Calculated properties

compound	space group	functional	net spin moment [μB per atom]
BaAu3Ge	P4/nmm	r2SCAN	0.0